PBE0-D3(BJ) gives gaseous Ba(OiPr)2 a Ba-O distance (centre to ligand) of 2.253 Å, an intrinsic atomic orbital charge on the central Ba of 1.94 e and a Bader charge on the central Ba of 1.58 e.